DFT results

According to rev-vdW-DF2//r2SCAN+rVV10, the etch step (*O)2Si(OH)2 + HF(g) + H2O(g) → (*O)2SiF(OH) + H2O(g) + H2O(g) (HF replacing OH, with H2O as the proton's relay) on amorphous SiO2 with a surface OH concentration of 4.1 × 10¹⁴ cm⁻² (initial first coordination shell of one Si: four O neighbors at 1.60, 1.63, 1.64, 1.64 Å, in-plane cell area 1.45 nm²) (remark: r2SCAN+rVV10 missed its lab check on barriers; one patch of a glass that a learned potential made; one site of one small amorphous model; the surface is metastable, as it has a lower form) has a barrier height measured from the adsorbed state of 0.68 eV, a transition-state energy relative to the separated reactants of -0.69 eV, an energy barrier of the back reaction from the adsorbed products of 0.23 eV and an overall activation barrier including product desorption (maximum energy increase from any state to a subsequent one) of 1.23 eV. At the rev-vdW-DF2//r2SCAN+rVV10 level, the reaction MoOF4 → MoF4* + O* on bare Pt(111) (1.07 nm² cell) (remark: r2SCAN+rVV10 missed its lab check on barriers; its electronic state is in doubt) shows a barrier height measured from the adsorbed state of 1.35 eV and a transition-state energy relative to the separated reactants of 0.96 eV. At the r2SCAN+rVV10 level, the reaction CoCp(CO)2 → C7H4CoO2* + H* (by C-H scission; CoCp(CO)2 = dicarbonyl(cyclopentadienyl)cobalt) on bare ruthenium(0001) (A = 1.01 nm² per cell) (remark: this method missed its lab check on barriers; a lower path may exist) shows a barrier height measured from the adsorbed state of 0.63 eV and a transition-state energy relative to the separated reactants of -3.22 eV. At the HSE06-D3(BJ)//r2SCAN+rVV10 level, the reaction Ru(C6H6)(chd) → C12H13Ru* + H* (by C-H scission; Ru(C6H6)(chd) = (benzene)(1,3-cyclohexadiene)ruthenium) on a-MoO3 surface (4.1 OH nm⁻²) representing the native oxide of molybdenum (A = 1.46 nm² per cell) (remark: r2SCAN+rVV10 missed its lab check on barriers; a lower path may exist; its electronic state is in doubt; one patch of a glass that a learned potential made) shows a barrier height measured from the adsorbed state of 1.51 eV and a transition-state energy relative to the separated reactants of -0.14 eV. According to RPBE//r2SCAN+rVV10, the etch step (*Si)2(*SiBr)SiBr + HBr(g) → (*Si)(*SiBr)SiBr2 + *SiH (HBr breaking the Si-Si back bond) on Si(100)-(2×1), with one Br on each dimer atom (1.18 nm² cell) (remark: r2SCAN+rVV10 missed its lab check on barriers; a higher saddle may lie on the way; other bonds change too) has a barrier height measured from the adsorbed state of 2.77 eV, a transition-state energy relative to the separated reactants of 2.86 eV and an effective barrier, defined as the largest rise from any state to a later state of 2.86 eV. At the rev-vdW-DF2//r2SCAN+rVV10 level, the ligand transfer F* + SiCl4 → Cl* + SiFCl3, which hands Cl to a top Al atom (originally bonded to 2 O and 2 F) on fluorinated α-Al2O3(0001), with 10.2 F per nm² (1.37 nm² cell) (remark: r2SCAN+rVV10 missed its lab check on barriers; the starting site has a lower form) shows a barrier height measured from the adsorbed state of 0.47 eV, a transition-state energy relative to the separated reactants of 0.23 eV, an energy barrier of the back reaction from the adsorbed products of 0.88 eV and an overall activation barrier including product desorption (maximum energy increase from any state to a subsequent one) of 0.47 eV. At the RPBE//r2SCAN+rVV10 level, the reaction SiH3* → SiH2* + H* (decomposition of an adsorbed fragment; the group's H moves to a surface Ge atom that is bonded to its site, and its Si atom bonds to a surface Ge atom that is bonded to its site) at neighbouring atoms of two dimers in one row (Ge-SiH3 and Ge-H) on Ge(001) 2×1 surface without co-adsorbates (A = 2.56 nm² per surface cell) (remark: r2SCAN+rVV10 missed its lab check on barriers; a state with two lone dangling bonds may have a lower, spin-polarized form) shows a barrier height of 0.76 eV and an Ea,rev of 0.26 eV. According to rev-vdW-DF2//r2SCAN+rVV10, the reaction AsH3(g) → AsH2* + H* (dissociative adsorption) at the two atoms of one dimer (bare Si and bare Si) on clean Si(001)-(2×1) with one Ga atom in the nearest equivalent top-layer site not bonded to the reaction site (A = 2.36 nm² per surface cell) (remark: r2SCAN+rVV10 missed its lab check on barriers) has a ΔE‡ (from the adsorbed state) of 0.52 eV, a transition-state energy relative to the separated reactants of -0.22 eV and an Ea,rev of 2.05 eV. According to r2SCAN on r2SCAN+rVV10 geometries, the reaction Si-N + HCl → Si-Cl + H-N of one molecule with one Si-N bond in amorphous SiOCN (hydrogen content 11 at.%, cell composition Si40O40N18C10H14) (at the bond with the lowest TS energy found) (remark: barely checked against measurements; the glass is a bond-switching model; probably about 0.2 eV too low, to judge by coupled cluster on molecules; the attacked bond doesn't fully break) has a barrier height from the molecule's lowest-energy configuration adjacent to the bond of 0.07 eV. According to RPBE//r2SCAN+rVV10, the reaction N-SiH2I* + NH3 → N-SiH2(NH2)* + HI (co-reactant's ligand exchange; following N-H* + SiH2I2 → N-SiH2I* + HI; the grafted Si is bonded to one NH of the surface) on (0001) surface of β-Si3N4 covered by 6.0 NH2 and 6.0 NH per nm² (A = 1.50 nm² per surface cell) (remark: r2SCAN+rVV10 missed its lab check on barriers) has a ΔE‡ (from the adsorbed state) of 0.46 eV, a transition-state energy relative to the separated reactants of 0.46 eV, a reverse barrier height with respect to the products in their adsorbed state of 0.35 eV and an effective energy barrier including the desorption step (largest climb from any state to any later state) of 0.51 eV. At the r2SCAN+rVV10 level, the reaction GeH4(g) → GeH3* + H* (dissociative adsorption) at the two atoms of one dimer (bare Ge and bare Ge) on otherwise hydrogen-covered silicon (001)-(2×1) surface (A = 2.36 nm² per surface cell) (remark: this method missed its lab check on barriers) shows a ΔE‡ (from the adsorbed state) of 0.55 eV, a transition-state energy relative to the separated reactants of 0.22 eV, an Ea,rev of 2.17 eV and an energetic span of the reaction path (largest rise from any state to a later one) of 0.55 eV. According to optB88-vdW//r2SCAN+rVV10, the reaction O-H* + HfCp2Me2 → O-Hf(C5H5)Me2* + CpH (HfCp2Me2 = bis(cyclopentadienyl)dimethylhafnium) on hydroxylated monoclinic ZrO2(-111), with 4.5 bridging OH per nm² (1.33 nm² cell) (remark: r2SCAN+rVV10 missed its lab check on barriers; a lower path may exist; includes a rearrangement of the surface) has a barrier height measured from the adsorbed state of 0.80 eV. According to r2SCAN on r2SCAN+rVV10 geometries, the reaction Si-OH + H2O → Si-OH + H2O of one molecule with one Si-OH bond in SiO2 (amorphous, Si:OH = 6:1, model formula Si36O75H6) (at a representative 1.6 Å Si–O bond, with the attacked Si coordinated by 4 O, and the leaving O by 1 H and 1 Si at 126° to that bond) (remark: barely checked against measurements; the glass is a bond-switching model; other bonds change too; probably about 0.2 eV too low, to judge by coupled cluster on molecules; includes the molecule's move from another atom, where it may react more easily) has a barrier height from the molecule's lowest-energy configuration adjacent to the bond of 0.83 eV. At the r2SCAN+rVV10 level, the reaction O-H* + O-GaMe2* → (O)2GaMe* + CH4 (later ligand exchange; following O-H* + GaMe3 → O-GaMe2* + CH4; the grafted Ga is bonded to one O and one OH of the surface) on hydroxylated wurtzite ZnO(0001), with 5.6 bridging OH per nm² (1.08 nm² cell) (remark: this method missed its lab check on barriers; may be largely strain; the polar slab has an unscreened field) shows an activation energy from an intermediate of 1.09 eV and an Ea,rev (from an intermediate) of 0.96 eV. According to rev-vdW-DF2//r2SCAN+rVV10, the reaction MoO2Cl2 → MoO2Cl* + Cl* at a full inhibitor layer of butylphosphonic acid (bound by BuPO3H2 → PC4H10O3* + ½ H2; 5.6 per nm²), less one molecule per cell, on bare TiN(100) (1.78 nm² cell) (remark: not checked against measurements; the adsorbed precursor is ionized, so this holds only at about one per cell) has a barrier height measured from the adsorbed state of 1.18 eV. At the rev-vdW-DF2//r2SCAN+rVV10 level, the ligand transfer F* + HCl → Cl* + HF, which hands Cl to a top Al atom (originally bonded to 5 F) on α-AlF3(11-20) (surface area of 1.39 nm² per cell) (remark: r2SCAN+rVV10 missed its lab check on barriers; a lower path may exist) shows a barrier height measured from the adsorbed state of 0.45 eV, a transition-state energy relative to the separated reactants of -0.25 eV, an energy barrier of the back reaction from the adsorbed products of 0.58 eV and an overall activation barrier including product desorption (maximum energy increase from any state to a subsequent one) of 1.11 eV. At the HSE06-D3(BJ)//r2SCAN+rVV10 level, the reaction P (adatom) + As (top layer) → P (top layer) + As (adatom) (an adatom's exchange into the top layer) on clean Si(001)-(2×1) capped with a single atomic layer of As (A = 2.36 nm² per surface cell) (remark: not checked against measurements) shows a barrier height of 0.87 eV and an Ea,rev of 0.05 eV. According to ωB97M-V//r2SCAN+rVV10, the reaction [C6H6N]* + Hf(OtBu)4 → OtBu* + [C6H6N]Hf(OtBu)3 (Hf(OtBu)4 = tetrakis(tert-butoxo)hafnium) at a full inhibitor layer of aniline (bound by aniline + OH* → C6H6N* + H2O; 4.2 per nm²), less one molecule per cell, on a-HfO2 with an OH site density of 6.7 sites/nm² (A = 1.19 nm² per cell) (remark: not checked against measurements; an unconfirmed saddle; crowded by its periodic images; one patch of a glass that a learned potential made) has a barrier height measured from the adsorbed state of 1.55 eV. According to r2SCAN+rVV10, the reaction Hf-O + H2O → Hf-OH + H-O of one molecule with one Hf-O bond in non-crystalline HfSiO4 (at the bond with the lowest TS energy found) (remark: barely checked against measurements; a learned potential made the glass; probably about 0.2 eV too low, to judge by coupled cluster on molecules; the search is unsure in glasses with a metal; the molecule may have easier ways to react; the attacked bond doesn't fully break) has a barrier height from the molecule's lowest-energy configuration adjacent to the bond of 0.47 eV.